Simulation summary

Ga₃AlN₄ in P3m1, biaxially strained by +2.4% in the (0001) plane / vdW-DF3-opt2 / volume 12 Å^3/atom